Simulation summary

Calculations on the point defect Li_Al in wurtzite aluminum nitride (P6₃mc) (net spin 2 μB at charge 0 and 1 μB at charge -1) with HSE yield a mass-weighted atomic displacement between the relaxed 0 and -1 charge states of 1.22 amu^½ Å and a max. atomic displacement, 0/-1 of 0.14 Å.